Simulation summary

Formula	Symmetry	Theory	Hole mass (harmonic mean over directions) [m_e]
Cu4Si2SeS5	Cm, monoclinic	N12	0.839